Simulation summary

Formula  Space group  Functional  Absorption of a small sphere in water (400 to 700 nm) [μm²/μm³]  Absorption of a small sphere in water (700 to 1350 nm) [μm²/μm³]
monoclinic Ca$_{2}$GaBiAs  P2$_{1}$/m  r2SCAN+rVV10  10  3.3
tetragonal Mn$_{3}$Rh  I4/mmm  r2SCAN  11  3.5
Ca2Ag2Au  C2/m  r2SCAN  32  6.2
Y4GeSi3  Pmm2  r2SCAN  12  7.5
tetragonal Y$_{2}$TiInN  P4/mmm  r2SCAN  15  4.4
tetragonal RhPdSn$_{4}$  P4/mmm  r2SCAN  15  6.3
V5Mo4Ru  P4/mmm  r2SCAN  9.4  3.6
Sr2Rh3Sn  R-3m  r2SCAN  24  5.4